DFT results

intermetallic OsRuAl4(100) surface [C2/m, No. 12], t_film = 4.2 Å | PBEsol | vacuum work function: 3.42 eV
NiAl4 [I4/m], (001) surface, 7.7 Å film | revPBE | vacuum work function: 4.07 eV